Calculated properties

Task: estimate the LAK on r2SCAN geometries result for an In atom (bonded to 6 O; 3.93 Å from the defect) at interstitial H (charge -1; as H on metal; nearest metals Ga at 1.8 Å, In at 2.0 Å, Ga at 2.9 Å, In at 2.9 Å and In at 3.0 Å) in amorphous-phase InGaZnO4 (remark: such values missed their lab check, which had only other elements; a learned potential made the glass; usually not the lowest form at this charge).
Answer: quadrupole coupling C_Q of ¹¹⁵In 103 MHz